First-principles data

[QSGW] SiC3 in F-43m: least direct gap by QSGW = 3.12 eV
[QSGW] CaCdC2N4 in R-3m: least direct gap by QSGW = 6.11 eV
[QSGW] Ti2HgO5 in P-1: least direct gap by QSGW = 5.51 eV
[QSGW] GeSi4O2S4 in I-4m2: least direct gap by QSGW = 4.53 eV
[QSGW] AlBiBa2O6 in Fm-3m: least direct gap by QSGW = 2.72 eV
[QSGW] pyrite-type OsTe2: least direct gap by QSGW = 0.87 eV
[QSGW] Ta3Sc2CoBa6O18 in R-3m: least direct gap by QSGW = 5.07 eV
[QSGW] In2Se3 in P63mc: least direct gap by QSGW = 1.57 eV; vs measured: In2Se3 (phase not stated): smallest direct gap 1.42 eV (direct)